Computed values

[r2SCAN] TiNbSnC [P63mc, #186]: density = 7.384 g/cm3, ⟨dNN⟩ = 2.357 angstrom, lattice parameter along the a axis = 3.179 angstrom, c-axis lattice parameter = 13.95 angstrom, ⟨dNN⟩ (Sn site, 12-fold coordination) = 3.070 angstrom
[r2SCAN] Mg5Ga [R32, #155]: density = 2.506 g/cm3, ⟨dNN⟩ = 3.085 angstrom, lattice parameter along the a axis = 5.393 angstrom, c-axis lattice parameter = 15.09 angstrom, ⟨dNN⟩ (Ga site, 12-fold coordination) = 3.098 angstrom
[r2SCAN] In5N2As3 [Imm2]: density = 6.108 g/cm3, ⟨dNN⟩ = 2.323 angstrom, lattice parameter along the a axis = 3.980 angstrom, unit-cell parameter b = 20.06 angstrom, c-axis lattice parameter = 5.630 angstrom, mean radius of the first coordination shell around the indium site = 2.231 angstrom
[HSE06] CdCl2 [P42/mnm]: density = 3.925 g/cm3, ⟨dNN⟩ = 2.620 angstrom, lattice parameter along the a axis = 6.275 angstrom, c-axis lattice parameter = 3.940 angstrom, ⟨dNN⟩ (Cd site, 6-fold coordination) = 2.650 angstrom [experiment: CdCl2 (hexagonal, R-3m): density 4.05 g/cm³]